DFT results

We ran DFT (r2SCAN) on $\mathrm{v_{In}}$–$\mathrm{v_{O}}$ in InGaZnO$_{4}$ [P2/m] (Ga and Zn ordered in rows, charge -1, on the O site with 1 Zn at 1.98 Å and 3 In at 2.15 to 2.17 Å and the In site with 6 O at 2.15 to 2.21 Å) and found that its atoms-in-molecules (AIM) charge of one oxygen atom 2.4 Å from the defect's center is -1.26 e, its atoms-in-molecules (AIM) charge of one oxygen atom 2.5 Å from the defect's center is -1.26 e, its average Bader charge of 2 In atoms 2.7 Å from the defect center is 1.87 e, its average Bader charge of 2 O atoms 2.8 Å from the defect center is -1.29 e, its atoms-in-molecules (AIM) charge of one oxygen atom 2.9 Å from the defect's center is -1.29 e and its atoms-in-molecules (AIM) charge of one zinc atom 2.9 Å from the defect's center is 1.27 e.